Q: What does linear response in r2SCAN give for ThCu4Au in F-43m?
A: The λ_e-ph is 0.34.

Task: estimate the r2SCANh result for Cu2ZnSiTe3S in Cm.
Answer: calculated energy gap 1.15 eV

Q: What does HSE06+D3 give for pyroxene-type BiGaO3?
A: The cell volume per atom is 13.5 Å³ per atom.

Q: What does isotropic Eliashberg theory in r2SCAN give for CoNiSi4 in R-3m?
A: The isotropic Migdal–Eliashberg critical temperature is 0.0 K.

Q: What does r2SCAN give for VSbO5 in Cc?
A: The cell volume per atom is 13.8 Å³ per atom.

Q: What does Boltzmann equation in r2SCAN, with Ba's mass set to 87.6 give for orthorhombic Ba2SiO4 (temperature: 300, mass of: Ba, mass: 87.6)?
A: The κ_l,avg (300 K, BTE, r2SCAN, mass of one element modified) is 1.32 W m-1 K-1, the largest eigenvalue of κ_lat (r2SCAN, phonon BTE, T = 300 K, one element's mass altered) is 1.46 W m-1 K-1, the lattice thermal conductivity along the least conductive direction at 300 K (BTE, r2SCAN, one element's atomic mass modified) is 1.16 W m-1 K-1, the ratio of κ_ph along the most conductive direction to that along the least conductive at 300 K with one element assigned a different mass (Boltzmann transport, r²SCAN meta-GGA) is 1.25, the direction-averaged κ_L at 300 K without isotope scattering (r2SCAN phonon BTE, modified atomic mass for one element) is 1.33 W m-1 K-1 and the r²SCAN BTE mode-averaged phonon linewidth normalized by frequency at 300 K with mass substitution on one element is 4.65 %.

Task: estimate the r2SCAN result for LaBO3 in Pnma.
Answer: ΔE_f -3.35 eV/atom

Task: estimate the HSE06 result for KNdGeS4 in P21 (remark: 4f levels left out).
Answer: calculated energy gap 3.33 eV

Task: estimate the r2SCAN+rVV10 result for Na2Pt(OH)6 in R-3 (remark: without LO-TO splitting).
Answer: top zone-centre optical mode 3643 cm^-1

Q: What does r2SCAN give for Fe4AlGe in C2/m?
A: The ρ_calc is 7.20 g/cm3, the signed distance to the hull of all other phases (positive above) is 39 meV atom⁻¹, the cohesion energy is 4.46 eV/atom and the DOS(E_F) is 0.42 per eV per atom.

Q: What does r2SCAN give for a (01-11)-oriented surface of Au2ZnAl2 in P-3m1?
A: The surface energy γ is 0.85 J/m2.

Task: estimate the r2SCAN+rVV10 result for Ba3Sr3As2N2 in P6_3/mmc.
Answer: ΔE_f -1.08 eV/atom

Task: estimate the r2SCAN result for a (10-11)-oriented surface of Sc2SbS in P6_3/mmc.
Answer: surface energy γ 0.91 J/m2

Q: What does strained cells' stresses (r2SCAN) give for LiNbO3-type ZnSnO3 in R3c (temperature: 300, bands: hse06, carriers: electrons, doping: 19)?
A: The longitudinal modulus C_L as entered in AMSET is 307 GPa.

Q: What does HSE06 give for MgAl10O16 in R3m?
A: The calculated energy gap is 6.57 eV.

Task: estimate the r2SCAN+U result for Gd2W3O12 in Pbcn (remark: without LO-TO splitting).
Answer: top zone-centre optical mode 1013 cm^-1